| Formula | System | Method | Remark | Stable charge state at the a-HfO2 VBM [e] | Defect charge state with the Fermi level at the conduction band edge of amorphous HfO2 [e] |
|---|---|---|---|---|---|
| W_Hf near the a-HfO2/a-SiO2 interface | 0.3 Å into the amorphous HfO2 from interface 2, at a site bonded to 7 O | TASK | one site in one model; shallow levels aren't counted; includes a wider rearrangement of the stack | 2 | -4 |
| H interstitial near the amorphous HfO2/amorphous Al2O3 interface | 1.1 Å into the amorphous Al2O3 from interface 1, bonded to 1 O at charge +1, bonded to 1 Al + 1 Hf at charge -1 | r2SCAN | one site in one model; shallow levels aren't counted; its depth differs with its charge | 1 | -1 |